Crystal, Symmetry, Case, Method, Remark, Result
PtAl3, "Pnma, orthorhombic", "(010) slab, 11.5 Å film", HSE06, -, electronic DOS in a window of about ±0.2 eV centered on the Fermi energy 0.220 states/eV per atom
RuIrCuAl, "P4mm, tetragonal", -, vdW-DF3-opt1, -, electronic DOS in a window of about ±0.2 eV centered on the Fermi energy 0.862 states/eV per atom; Fermi velocity averaged over the Fermi surface 2.764 10⁵ m/s
Sc4TiN5, "I4/mmm, tetragonal", "(110) slab, 4.4 Å film", PBEsol, -, electronic DOS in a window of about ±0.2 eV centered on the Fermi energy 0.193 states/eV per atom
Ba2LuWO6, "Fm-3m, cubic", -, HISS, -, electronic DOS in a window of about ±0.2 eV centered on the Fermi energy 0.274 states/eV per atom
YGa6, P4/nbm, "(101) surface, 4.6 Å film", r²SCAN, doubtful, electronic DOS in a window of about ±0.2 eV centered on the Fermi energy 0.571 states/eV per atom
PtCu, "Pmc2_1, orthorhombic", "(110) slab, 11.4 Å film", r²SCAN+SOC, -, electronic DOS in a window of about ±0.2 eV centered on the Fermi energy 0.739 states/eV per atom
Pt8PdAl2, "C2/m, monoclinic", "(001) slab, 11.9 Å film", r²SCAN, -, electronic DOS in a window of about ±0.2 eV centered on the Fermi energy 0.784 states/eV per atom
Hf3Co2Au3, "P-62m, hexagonal", -, HSE12s, -, electronic DOS in a window of about ±0.2 eV centered on the Fermi energy 0.406 states/eV per atom
TiNi2Cu, "Pmmn, orthorhombic", -, PBEsol, -, electronic DOS in a window of about ±0.2 eV centered on the Fermi energy 0.542 states/eV per atom
SrTaIr, "P4/nmm, tetragonal", -, MVS, -, electronic DOS in a window of about ±0.2 eV centered on the Fermi energy 0.630 states/eV per atom
CaMg4Ag2, P42/mnm, "(001) surface, 6.8 Å film", r²SCAN, doubtful, electronic DOS in a window of about ±0.2 eV centered on the Fermi energy 0.506 states/eV per atom
Pd2Ag2Al, "I4/mmm, tetragonal", "(110) slab, 8.2 Å film", MS0, doubtful, electronic DOS in a window of about ±0.2 eV centered on the Fermi energy 0.257 states/eV per atom
Ta4WRu, P4/mmm, "(110) surface, 9.0 Å film", HSE06, -, electronic DOS in a window of about ±0.2 eV centered on the Fermi energy 0.547 states/eV per atom
Cr2As, P4/nmm, "(001) surface, 18.7 Å film", PBEsol, doubtful, electronic DOS in a window of about ±0.2 eV centered on the Fermi energy 0.671 states/eV per atom; spin polarization near the Fermi level -14.27 %; maximum site-projected spin moment 1.899 μ_B
Mg2PtPd3, Cmmm, -, r²SCAN+SOC, -, electronic DOS in a window of about ±0.2 eV centered on the Fermi energy 0.431 states/eV per atom
MnAu2Zn, -, "(110) film, about 9 Å thick, with Ag for the outermost Au", AM05, -, electronic DOS in a window of about ±0.2 eV centered on the Fermi energy 0.470 states/eV per atom; maximum site-projected spin moment 4.115 μ_B